First-principles data

Task: estimate the r²SCAN+rVV10 and r²SCAN result for C6H3KN2O4 [Cc].
Answer: strongest Raman line 1433 cm-1, strongest Raman line percent of area 19, strongest Raman line efficiency 120 ×10⁻⁹ per cm per sr, total Raman efficiency 630 ×10⁻⁹ per cm per sr and mean electronic permittivity 2.65

Task: estimate the r²SCAN result for Nd2Zn5Sn [Cmcm].
Answer: phonon-limited resistivity at 300 K 56 μΩ cm

Q: What does r²SCAN give for HfVGe [I4/mmm]?
A: The percent change of axes for 1 percent of volume (a) is 0.37 and the percent change of axes for 1 percent of volume (c) is 0.26.

Task: estimate the r²SCAN and HSE06 result for SrFe2OS2 [Pmmn].
Answer: strongest infrared line 587 cm-1, strongest infrared line's intensity 1302 km/mol, total infrared intensity 3041 km/mol and highest polar longitudinal frequency 688 cm-1